DFT results

LaVO3 (lanthanum vanadium oxide) in Pnma, As_O (5-fold site), 1 of 24 replaced
functional: HISS
remark: not the ground state
net spin moment of the cell: 15 μB
largest spin moment on one atom: 1.619 μB

NiAl2O4 in Imma, neutral Al vacancy (6-fold site), 28-atom cell
functional: PBEsol
net spin moment of the cell: 5 μB
largest spin moment on one atom: 0.944 μB

Li4CuCl5 in R3m, Mg substituting for Li (site 3 of 4), 1 in 16
functional: BEEF-vdW
remark: doubtful: the moment doesn't fit the electron count, so bands are partly filled on this k-mesh
net spin moment of the cell: 0.556 μB
largest spin moment on one atom: 0.030 μB

InAl2B3N6 in Cm, neutral N vacancy (site 1 of 6), 36-atom cell
functional: r2SCAN
net spin moment of the cell: 1 μB
largest spin moment on one atom: 0.101 μB

In4P2AsSb in Pm, neutral P vacancy (site 4 of 4), 32-atom cell
functional: B3LYP
remark: doubtful
net spin moment of the cell: 0.500 μB
largest spin moment on one atom: 0.084 μB

Ba3Y4O9 (barium yttrium oxide) in R3, Ta_Y (site 4 of 4), 8.33% Ta-doped
functional: r2SCAN
net spin moment of the cell: 2 μB
largest spin moment on one atom: 0.099 μB

Na2YInI6 (sodium yttrium indium iodide) in R3, Cd_Na (site 2 of 2), 1 of 6 replaced
functional: PBEsol
net spin moment of the cell: 1 μB
largest spin moment on one atom: 0.408 μB

wurtzite-stannite Cu2MnSiSe4, Ga_Si, 1 of 4 replaced
functional: TM
net spin moment of the cell: 19 μB
largest spin moment on one atom: 4.240 μB

spinel Ni2GeO4, Cr_Ge, 1 of 4 replaced
functional: PBEsol+U
net spin moment of the cell: 18 μB
largest spin moment on one atom: 2.258 μB

HfSnS2Se2 in P3m1, Sb_Sn (next to 6 Se), 1 of 8 replaced
functional: HSE06+D3(BJ)
remark: doubtful
net spin moment of the cell: 0.500 μB
largest spin moment on one atom: 0.091 μB

Cs2KTiF6 (cesium potassium titanium fluoride) in Fm-3m, neutral Cu_i, periodic cell with 30 atoms
functional: HSE06
net spin moment of the cell: 2 μB
largest spin moment on one atom: 0.762 μB

MnS2O6F2 in P-3, neutral V_O, periodic cell with 33 atoms
functional: r2SCAN+rVV10
net spin moment of the cell: 15 μB
largest spin moment on one atom: 4.396 μB

In3Al3As5Sb in P3m1, neutral As vacancy (site 3 of 5), 36-atom cell
functional: MS2
remark: doubtful: the moment doesn't fit the electron count, so bands are partly filled on this k-mesh
net spin moment of the cell: 0.875 μB
largest spin moment on one atom: 0.099 μB

ε-InSe in P-6m2, Fe_Se (site 1 of 2), 6.25% Fe-doped
functional: optPBE-vdW
net spin moment of the cell: 2 μB
largest spin moment on one atom: 2.575 μB

La2YLuO6 (lanthanum yttrium lutetium oxide) in P21/c, Eu_La, 1 of 8 replaced
functional: r2SCAN
net spin moment of the cell: 6 μB
largest spin moment on one atom: 6.052 μB

hexagonal delafossite YCuO2, Cd_Y, 1 of 8 replaced
functional: r2SCAN+rVV10
net spin moment of the cell: 1 μB
largest spin moment on one atom: 0.114 μB

Zn2SeTe in P3m1, Sb substituting for Te (site 3 of 4), 1 in 12
functional: LDA
remark: doubtful
net spin moment of the cell: 0.411 μB
largest spin moment on one atom: 0.120 μB

MnZn3Te4 (manganese zinc telluride) in P-42m, Sb_Te, 1 of 16 replaced
functional: HSE06
remark: doubtful
net spin moment of the cell: 1 μB

orthorhombic LaTaO4, C_O (site 1 of 4), 6.25% C-doped
functional: PBEsol
net spin moment of the cell: 2 μB
largest spin moment on one atom: 0.974 μB

Bi2O2Se in I4/mmm, Fe_Bi, 1 of 10 replaced
functional: PBEsol
net spin moment of the cell: 5 μB
largest spin moment on one atom: 3.633 μB

orthorhombic LaGaO3, C_O (site 1 of 2), 1 of 24 replaced
functional: PBEsol
net spin moment of the cell: 2 μB

intermetallic Ti4MnAu3 in P4/mmm, Zr_Ti (13-fold site), 6.25% Zr-doped
functional: PBEsol
remark: doubtful
net spin moment of the cell: 5.197 μB

Ga5Al2As6Sb in R3m, neutral Sb_i, periodic cell with 42 atoms
functional: HSE06
remark: doubtful
net spin moment of the cell: 0.000 μB
largest spin moment on one atom: 0.000 μB

hexagonal LiO, Ge_Li (site 2 of 2), 1 of 16 replaced
functional: BLYP+U+SOC
net spin moment of the cell: 3 μB
largest spin moment on one atom: 0.283 μB
largest orbital moment on one atom, in size: 0.011 μB

titanite-type CaGe2O5 in C2/c, B_Ge (4-fold site), 1 of 8 replaced
functional: r2SCAN
net spin moment of the cell: 1 μB
largest spin moment on one atom: 0.382 μB

MgCd2Hg2Te5 (magnesium cadmium mercury telluride) in Cm, vanadium incorporated on the Cd sublattice (site 2 of 2), 1 of 6 replaced
functional: PBEsol
remark: doubtful: the moment doesn't fit the electron count, so bands are partly filled on this k-mesh
net spin moment of the cell: 2.75 μB
largest spin moment on one atom: 2.318 μB

Cd5ZnS3Se3 in Cm, neutral V_Cd (site 2 of 5), periodic cell with 24 atoms
functional: r2SCAN
remark: doubtful: the moment doesn't fit the electron count, so bands are partly filled on this k-mesh
net spin moment of the cell: 1.56 μB
largest spin moment on one atom: 0.298 μB

In2PbMnCl6 (indium lead manganese chloride) in R-3, neutral V_In, periodic cell with 30 atoms
functional: PBEsol
net spin moment of the cell: 13.98 μB
largest spin moment on one atom: 4.235 μB

ordered Cd0.25Zn0.75O in P21, As_O (site 1 of 4), 1 of 16 replaced
functional: r2SCAN
net spin moment of the cell: 1 μB
largest spin moment on one atom: 0.295 μB

D019 MoCo3 in P63/mmc
functional: HSE12s
net spin moment of the cell: 37.67 μB
largest spin moment on one atom: 2.103 μB

delafossite CuAlO2 in R-3m, P_Cu, 1 of 13 replaced
functional: PBEsol+SOC
net spin moment of the cell: 1.996 μB
largest spin moment on one atom: 0.367 μB
largest orbital moment on one atom, in size: 0.006 μB

Bi4Ta2O11 (bismuth tantalum oxide) in P-1, Ge_Bi (site 3 of 4), 1 of 8 replaced
functional: r2SCAN
net spin moment of the cell: 1 μB
largest spin moment on one atom: 0.191 μB